intermetallic PtNiGa$_2$ (P4/mmm) by DFT (PBE) -> energy of formation -0.4 eV/atom